DFT results

When a zinc-for-silver substitution (site 3 of 4) in Pd3Ag7 (space group P-1) (1 in every 21 substituted) is calculated with PBEsol, the DOS within ~0.4 eV of EF is 0.308 states/eV per atom.
When GaAl2B2N5 (space group Imm2) is calculated with mTASK (remark: doubtful), the reciprocal of the direction-averaged inverse hole effective mass is 0.669 m0.
When a (100) slab of LaNiGe (space group P4/nmm) (thickness t = 10.5 Å) is calculated with PBEsol, the vacuum work function is 2.88 eV.
When InAlPSb (space group P3m1) is calculated with PBEsol, the volume per atom is 27.1 Å³ per atom.
When a cobalt-for-chromium substitution in rhombohedral lanthanum chromium oxide (1 in every 8 substituted) is calculated with PBEsol (remark: doubtful), the calculated widest gap in the density of states around EF is 0.264 eV. Experiment gives undoped LaCrO3 (orthorhombic, Pnma) an optical gap of 3.4 eV (optical measurement).
We ran PBEsol on La2Ru4AlIn3B2 (space group I4mm) and found that its E_form is -0.43 eV/atom.
We ran PET-OMat-S (machine-learned potential) on a (311) slab of bcc chromium metal (thickness t = 5.5 Å) and found that its surface energy γ is 3.52 J/m2. Experimentally, Cr (bcc, Im-3m) has a mean surface energy of 2.2 J/m².
We ran PBEsol on Zr4TeSe3 (space group Pmm2) and found that its average distance between Se and its 6 nearest neighbours is 2.746 Å.